Calculated properties

At the RPBE//rev-vdW-DF2 level, *CH3CHCH3 → *CH3CCH3 + *H on the Co/Si-terminated CoSi(100) facet shows an activation barrier from the adsorbed reactant of 0.56 eV.

At the r²SCAN level, an O atom (bonded to 2 In and 1 Ga; 2.63 Å from the defect) at interstitial H (charge -1; as a hydroxyl; nearest metals Zn at 2.4 Å, Zn at 2.5 Å, Zn at 2.6 Å, In at 3.3 Å and Ga at 3.4 Å) in low-density a-InGaZnO4 (ρ = 5.53 g/cm³) (remark: not checked against measurements; a learned potential made the glass; it may ionize in a larger cell; metals trap two of the electrons, and in HSE06 such forms are almost never as stable as charge +1; includes a lasting rearrangement of the glass; without the cell's charged background, about 0.2 eV higher per unit of positive charge; with the core hole its sign may differ) shows an initial-state O 1s binding-energy shift (relative to its element's mean in the defect-free film) of 0.36 eV and an initial-state O 1s binding-energy shift (relative to the same atom without the defect) of -0.44 eV.

According to RPBE ΔSCF on r²SCAN+rVV10 geometries, a Cl atom (in Cl4Ta; bonded to Ta, and to Ti of the surface; Cl-Ta 2.53 Å, Cl-surface Ti 2.90 Å) of reacted TaCl5 (split into Cl4Ta (on Si and Ti) and Cl (on Ti)) on clean C54-TiSi2(001) (adsorbed at a surface density of 0.64 × 10¹⁴ per cm²) (remark: not checked against measurements; the thin slab distorts; the surface is metastable, as it has a lower form; other products may be lower) has a core-level Cl 2p3/2 binding-energy shift (relative to Cl bonded to Ta in gaseous TaCl5, the mean over its unlike such atoms, after adding the adsorbate-free surface's work function) of -3.37 eV.

At the harmonic transition-state theory on rev-vdW-DF2 level, the reaction Pt(acac)* → Pt(CH3C(O)CHC(CH2)O)* + H* on Si-terminated PtSi(011) (axes b < a < c) (acac: acetylacetonate) (remark: this method missed its lab check on barriers; the barrier may be too low, as DFT didn't follow the whole path) shows a log10 of the forward rate constant in s⁻¹ (200 °C) of 2.7, a log10 of the forward rate constant in s⁻¹ (300 °C) of 4.4, a log10 of the forward rate constant in s⁻¹ (400 °C) of 5.7 and a log10 of the backward rate constant in s⁻¹ (300 °C, per site at unit coverages) of 3.4.

According to CCSD(T)//ωB97X-D3(BJ), gaseous POBr3 (name: tribromooxophosphorus) (remark: not checked against measurements) has a vertical ionization energy of 11.11 eV, an adiabatic ionization energy of 10.67 eV, a vertical electron affinity of 0.89 eV, an adiabatic electron affinity of 2.20 eV and an anion vertical detachment energy of 3.25 eV.

According to r²SCAN+rVV10, TiO2:Y,F (α-PbO2 structure, 2 Y_Ti and 2 F_O per cell of 8 f.u.) (lowest arrangement found, stress-free, space group Cc) (remark: not checked against measurements; the α-PbO2-type cell is partly reconstructed; the α-PbO2-type cell's phonons weren't tested) has a mean bond length of Ti of 1.935 Å, an effective coordination number of Ti of 5.5, a mean bond length of Y of 2.321 Å and an effective coordination number of Y of 7.6.

At the HISS level, a V_O filled by two H in amorphous In2O3 (site-averaged value) (remark: a learned potential made the glass; not checked against measurements) shows a reaction energy per H of filling the vacancy from H2 gas (negative if favourable) (charge 0 when empty and 0 when filled, Fermi level at the conduction band minimum) of 0.39 eV and a reaction energy per H of filling the vacancy from H2 gas (negative if favourable) (charge +2 when empty and 0 when filled, Fermi level at the conduction band minimum) of 0.58 eV.

According to B2GP-PLYP-D3(BJ)//ωB97X-D3(BJ), vapor-phase Sc(SH)3 splitting into neutral Sc(SH)2 and SH fragments (remark: not checked against measurements) has a bond dissociation energy at 0 K of 4.02 eV.